When tetragonal KBr2Cl (space group #123) (gap: HSE06, wavelength: 589, thickness: 500) is calculated with r2SCAN+rVV10, the computed Kane energy of the transition across the least direct gap is 0.01 eV.
When TlInCl2 (space group Pmma) is calculated with r2SCAN+rVV10, averaged at 300 K, the mean hole mass is 0.36 mₑ.
When trigonal Mn2Ga2S5 (space group #164) is calculated with r²SCAN, the energy of formation is -0.94 eV/atom.
We ran rev-vdW-DF2 on orthorhombic MgBeBr4 (space group #63) and found that its net moment is 0.00 μB/atom.